Calculated properties

Q: What does r²SCAN+rVV10 with HSE06 band edges give for Mg3Sb2 (0001) with a ZrSe2 (0001) overlayer?
A: The valence band offset (film relative to the substrate) is -1.02 eV and the conduction band offset (film relative to the substrate) is -0.696 eV.

Q: What does r²SCAN+rVV10 with HSE06 band edges give for cubic SrZrO3 (110) with a Ge3N4 (10-10) overlayer?
A: The valence band offset (film relative to the substrate) is 0.234 eV and the conduction band offset (film relative to the substrate) is -0.792 eV.

Q: What does r²SCAN+rVV10 with HSE06 band edges give for Cu2O (110) with a Cu2HgSiTe4 (110) overlayer?
A: The valence band offset (film relative to the substrate) is 0.657 eV and the conduction band offset (film relative to the substrate) is -0.601 eV.

Q: What does r²SCAN+rVV10 with HSE06 band edges give for La2Hf2O7 (110) with a BeTe (110) overlayer?
A: The valence band offset (film relative to the substrate) is 3.19 eV and the conduction band offset (film relative to the substrate) is -0.332 eV.

Q: What does r²SCAN+rVV10 with HSE06 band edges give for GaAs (110) with a ZnCN2 (110) overlayer?
A: The valence band offset (film relative to the substrate) is -2.07 eV and the conduction band offset (film relative to the substrate) is 1.55 eV.

Task: estimate the r²SCAN+rVV10 with HSE06 band edges result for Ima2 Sr2In2O5(100) on P4mm PbTiO3(210).
Answer: valence band offset (film relative to the substrate) 0.125 eV and conduction band offset (film relative to the substrate) -0.434 eV

Q: What does r²SCAN+rVV10 with HSE06 band edges give for KTbS2 (0001) with a MgCl2 (0001) overlayer, coincidence cell 2 (remark: 4f levels left out)?
A: The valence band offset (film relative to the substrate) is -6.29 eV and the conduction band offset (film relative to the substrate) is -2.43 eV.

Task: estimate the r²SCAN+rVV10 with HSE06 band edges result for MgF2 (100) with a CuPN2 (101) overlayer.
Answer: valence band offset (film relative to the substrate) 4.67 eV and conduction band offset (film relative to the substrate) -1.67 eV